DFT results

With r2SCAN, we obtain for CaMg7Zn5 (Imm2) a width of the hyperbolic region of 0.00 eV and an average interband contribution to Im(ε) in the 800–2500 nm range of 64.